r²SCAN+rVV10 gives BeGe2P2 (I-4m2) a magnetic moment of 0.00 μB per atom. PBEsol gives CoNi2Cu2 (R-3m) (remark: the magnetic order is undecided) a magnetic moment of 0.00 μB per atom. r2SCAN predicts that Y4B (Cmcm) (remark: the magnetic order is undecided) has a magnetic moment of 0.00 μB per atom. r2SCAN gives KBaZnFeO4 (P-1) a magnetic moment of 0.00 μB per atom. r2SCAN predicts that Mn3SiB (Pm-3m) has a magnetic moment of 1.93 μB per atom. r2SCAN gives Ni2Mn3O8 (Pmn21) a magnetic moment of 0.38 μB per atom. r²SCAN+U predicts that FeSc4SbO10 (Pm) has a magnetic moment of 0.00 μB per atom. r2SCAN gives Mn3PtSb2 (P-4m2) a magnetic moment of 0.84 μB per atom. r2SCAN gives Co6NiPd (Fm-3m) a magnetic moment of 1.55 μB per atom. r2SCAN gives Y2Si5 (Pmmn) a magnetic moment of 0.00 μB per atom. r²SCAN+rVV10 gives MgHfO2(OH)2 (P2_1/c) a magnetic moment of 0.00 μB per atom. r2SCAN gives LiMgMn3Si8B48 (Pm) a magnetic moment of 0.23 μB per atom. r2SCAN predicts that Sc2O3 (scandium(III) oxide) (R-3) has a magnetic moment of 0.00 μB per atom. HSE06 predicts that half-Heusler LiCaAs (F-43m) has a magnetic moment of 0.00 μB per atom. r²SCAN+rVV10 predicts that NiHf2GeTe5 (R-3m) (remark: the magnetic order is undecided) has a magnetic moment of 0.03 μB per atom. r²SCAN+rVV10 gives GdBi3O6 (R-3m) a magnetic moment of 0.00 μB per atom. r2SCAN predicts that Cr3FeNiSiC (F-43m) (remark: the magnetic order is undecided) has a magnetic moment of 0.21 μB per atom. r²SCAN+U+rVV10 predicts that Li7MgMn6Se7Br7 (P3) has a magnetic moment of 0.00 μB per atom. r²SCAN+rVV10 gives CrTeI (I4_1md) a magnetic moment of 1.00 μB per atom. r2SCAN predicts that Sc2Ag3Ge3 (Pmmn) has a magnetic moment of 0.00 μB per atom. r2SCAN predicts that Mn2SiO4 (manganese(II) orthosilicate) (R-3) has a magnetic moment of 0.00 μB per atom. r2SCAN gives ScPdB (Cmcm) a magnetic moment of 0.00 μB per atom. r²SCAN+rVV10 gives RhZn3As3 (C2/m) a magnetic moment of 0.00 μB per atom. r2SCAN gives Mn2Al9 (Cmcm) a magnetic moment of 0.00 μB per atom.